Calculated properties

crystal & symmetry & system & method & result \\
\hline
SiGe3O8 & C2, #5 & B incorporated on the Si sublattice, 1 in every 4 substituted & DFT (PBEsol) & lattice constant a 6.988 Å; cell parameter along the b axis 6.995 Å; c-axis lattice parameter 7.019 Å; avg. dopant–NN distance (4 neighbors) 1.465 Å; relative variation of the volume per atom -2.983 % \\
MoWS2Se2 & P-6m2, #187 & Bi incorporated on the Mo sublattice, 1 in every 4 substituted & PBE+D3(BJ) & lattice constant a 3.324 Å; c-axis lattice parameter 12.21 Å; avg. dopant–NN distance (6 neighbors) 2.642 Å; relative variation of the volume per atom 5.255 % \\
Al3Ru2 & I4/mmm, #139 & Pb incorporated on the Al sublattice (next to 9 Al and 5 Ru), 1 in every 15 substituted & DFT (PBEsol) & lattice constant a 3.092 Å; c-axis lattice parameter 14.50 Å; avg. dopant–NN distance (14 neighbors) 2.855 Å; relative variation of the volume per atom 3.079 % \\
TaMoS4 & P-6m2 & I substituting for S (next to 3 Mo), 1 in 36 & PBE+D3(BJ) & lattice constant a 3.234 Å; c-axis lattice parameter 12.11 Å; avg. dopant–NN distance (3 neighbors) 2.726 Å; relative variation of the volume per atom 1.257 % \\